DFT results

A (010) slab of Ni1 Pt1 V1 (No. 44) (3.7 Å slab) was studied in DFT (PBE), where its surface energy equals 2.69 J/m².
Within DFT (PBE), the (110) surface of GeO2 (C2221) (4.4 Å film) is found to have an electron affinity of 4.64 eV.